* gas-phase reaction Hf(CF3)(OMe)3 → Hf(OMe)3 + CF3: CCSD(T)//PBE0-D3(BJ) (remark: not checked against measurements) reaction enthalpy for bond cleavage at 298 K 334.3 kJ/mol